Simulation summary

According to DFT (PBE), La$_{3}$Ni$_{8}$B$_{4}$C$_{2}$ (Fmmm) has a largest local spin magnetic moment μ$_{spin}$ of 0.000 μ_B.
According to DFT (r2SCAN), Ag2ZnNiF7 (Imma) has a largest local spin magnetic moment μ$_{spin}$ of 1.810 μ_B.
According to DFT (r2SCAN), Cs$_{4}$BiVCl$_{12}$ (P-3m1) has a largest local spin magnetic moment μ$_{spin}$ of 0.535 μ_B.
According to PBE+U, La$_{5}$Re$_{3}$NiO$_{16}$ (P-1) has a largest local spin magnetic moment μ$_{spin}$ of 1.770 μ_B.